1. EuBiO2I (space group P21/m): r2SCAN magnetization M 1.4 μB/atom
2. orthorhombic MnFe$_{2}$Ge$_{3}$ (space group Cmmm, #65): r2SCAN magnetization M 0.0 μB/atom
3. tetragonal Y$_{4}$Fe$_{3}$Al$_{16}$ (space group P4/mmm, #123): r2SCAN magnetization M 0.0 μB/atom
4. tetragonal MnPd$_{3}$Pt$_{4}$ (space group I4/mmm, #139): r2SCAN magnetization M 0.7 μB/atom
5. orthorhombic Ba$_{6}$Ag$_{2}$Zn (space group Immm, #71): r2SCAN magnetization M 0.0 μB/atom
6. monoclinic MoSBr$_{3}$ (space group C2/c, #15): r²SCAN+U+rVV10 magnetization M 0.0 μB/atom
7. EuCuSn2 (space group Cmcm): r2SCAN magnetization M 0.0 μB/atom
8. monoclinic NaGd(NH$_{2}$)$_{4}$ (space group C2/c, #15): r2SCAN magnetization M 0.0 μB/atom
9. rhombohedral CaFe$_{2}$Sb$_{2}$(PO$_{4}$)$_{6}$ (space group R$\bar{3}$, #148): r²SCAN+U magnetization M 0.0 μB/atom
10. monoclinic Be$_{2}$CoF$_{6}$ (space group C2/c, #15): r²SCAN+U magnetization M 0.0 μB/atom
11. tetragonal Ti$_{2}$Bi (space group I4/mmm, #139): r2SCAN magnetization M 0.3 μB/atom
12. UPuO4 (space group R-3m): r²SCAN+U magnetization M 1.0 μB/atom
13. rhombohedral Ni$_{3}$RhS$_{6}$ (space group R3, #146): r2SCAN magnetization M 0.3 μB/atom
14. orthorhombic Y$_{2}$UPuO$_{8}$ (space group Pmmm, #47): r2SCAN magnetization M 0.3 μB/atom
15. monoclinic Ag$_{2}$NiO$_{2}$ (space group C2/m, #12): r2SCAN magnetization M 0.0 μB/atom
16. monoclinic Zr$_{8}$Co$_{2}$Ru (space group C2/m, #12): r2SCAN magnetization M 0.0 μB/atom